DFT results

According to PBEsol, the Σ3 (111)[1-10] symmetric tilt grain boundary in rock-salt ZrN (remark: not checked against measurements; sensitive to the k-points) has a grain boundary energy of 0.129 J/m2.